Simulation summary

LDA predicts that the (10-10) face of MoAl5 [No. 182] (film thickness 4.2 Å) has a near-Fermi-level density of states (DOS, window half-width ≈ 0.2 eV) of 0.734 states/eV per atom. LDA predicts that the (11-20) face of PdPtTe2 [No. 160] (film thickness 6.0 Å) has a near-Fermi-level density of states (DOS, window half-width ≈ 0.2 eV) of 0.549 states/eV per atom. PBE gives the (010) surface of β-FeB [Pnma] (5.9 Å film) a near-Fermi-level density of states (DOS, window half-width ≈ 0.2 eV) of 0.944 states/eV per atom, a near-E_F spin polarization of -40.45 % and a maximum site-projected spin moment of 1.598 Bohr magnetons. PBEsol predicts that ordered Hf0.75Zr0.25N [No. 12] has a near-Fermi-level density of states (DOS, window half-width ≈ 0.2 eV) of 0.305 states/eV per atom, a Hill-averaged shear modulus G_H of 167.6 GPa, a Young's modulus E in the Hill approximation of 419.8 GPa, a Poisson's ratio from the Hill-averaged bulk and shear moduli of 0.252, a longitudinal sound velocity v_l (polycrystalline) of 6.400 km/s and a S-wave velocity of the polycrystalline material of 3.684 km/s.